aminated monoclinic HfO2(001), with 3.8 bridging NH2 and 3.8 bridging OH per nm², surface Hf atom (bonded to 5 O and N, and to O of the adsorbate; 1.2 Å below the adsorbate-free surface's top heavy atom) beside reacted acetic acid (split into C2H3O2 (on Hf) and H (on N)), coverage 0.95 per nm² / r2SCAN+rVV10 (remark: the surface is metastable, as it has a lower form; other products may be lower) / shortest bond length Hf-O: 2.00 Å / longest bond length Hf-O: 2.25 Å / bond length Hf-N: 2.37 Å / bond length Hf-O (to the adsorbate): 2.24 Å